compound; space group; case; functional; remark; result
CoSn4; P4/nbm; (001)-plane biaxial strain: +1%; HSE06; -; calculated energy gap 0.0 eV
Ba4PtAg; C2/m; -; PET-OMat-S (machine-learned potential); -; V/N 50 Å³/atom
W3MoGe2Si6; Pm; -; LDA; -; density of states N(E) averaged over approximately EF ± 0.4 eV 0.162 states/eV per atom
Mg2PdO3; Immm; on the lattice of Mg2NiO3; r²SCAN; doubtful: a missing or small moment may come from starting with too little spin, or none; calculated energy gap 0.0 eV
AlPS2Se2; P1; -; GGA-PBEsol; without LO-TO splitting; ω_max(Γ) 516 cm-1
C12F8N4O2; C2/m; -; rVV10; -; heat of formation -0.5 eV/atom
Zr3SiO; Cmcm; -; SCAN+rVV10; doubtful: it includes the strain energy of another functional's geometry; heat of formation -1.7 eV/atom
CoNi2PdGe4; Pm; -; r²SCAN; doubtful: it includes the strain energy of another functional's geometry; heat of formation -0.3 eV/atom
CO2; R-3c; at p = 2 GPa; HSE06+D3; -; ΔV/V -15.12 %
Ti3Si2GeN8; Cm; at p = 10 GPa; HSE06; -; V/N 10 Å³/atom
urea (CH4N2O); P-421m; at p = 1 GPa; MGGAC; -; orientationally averaged effective hole mass (harmonic average) 4.828 m0
Sc5IrIn4; P4/mmm; +1% biaxial strain in the (001) plane; GGA-PBEsol; -; V/N 21 Å³/atom